Calculated properties

1. cubic Ca$_2$AuCu in Fm$\bar{3}$m, cubic: GGA-PBEsol bulk modulus B 50 GPa
2. trigonal NaLuTe$_2$ in P$\bar{3}$m1, trigonal: GGA-PBEsol bulk modulus B 33 GPa
3. triclinic Be$_2$Zn$_3$CdTe$_6$ in P1, triclinic: SevenNet-0 (machine-learned potential) bulk modulus B 46 GPa
4. tetragonal Ba$_3$Ti$_2$Se$_6$ in I4/mmm, tetragonal: MACE-MPA-0 (machine-learned potential) bulk modulus B 39 GPa